First-principles data

Sn4PbGeS2Te4 in Cm
functional: SOGGA
V/N: 27.5 Å3/atom

TiTaGaAl in Pmmm
functional: HISS
V/N: 15.9 Å3/atom